With DFT (r2SCAN), we obtain for the (0001) surface plane of hexagonal TaSnSe₂ (P6̄m2) a surface energy σ of 0.31 J m⁻².
With hybrid DFT (HSE06), we obtain for cubic PaLiO₃ (Pm3̄m) a calculated band gap E_g of 4.44 eV.
With DFT (r2SCAN), we obtain for InSe: monolayer InSe with 2 O added and 1 Se removed, structure b00c99 an energy change from the start of -1.60 eV.
With r2SCAN+rVV10, we obtain for tetragonal ordered HgIn₀.₇₅Ga₁.₂₅S₄ (I4̄) a formation energy of -0.65 eV/atom.